Computed values

Q: What does TASK give for N_Ge at a Ge dangling-bond site backed by three Ge atoms near the Ge(001)/Al2O3 interface (0.3 Å into the Ge from interface 1, the upper (001) face of Ge against Al2O3) (remark: one site in one model; shallow levels aren't counted)?
A: The stable charge with the Fermi level at the VBM of Ge is 0.00 e and the stable charge with the Fermi level at the CBM of Ge is -1 e.

Q: What does HISS give for an O dangling bond (backed by one Ge) near the interface of GeO2 on Ge(001) (5.0 Å into the amorphous GeO2 from interface 2) (remark: one site in one model; shallow levels aren't counted)?
A: The stable charge with the Fermi level at the VBM of Ge is 0.00 e and the stable charge with the Fermi level at the CBM of Ge is -1 e.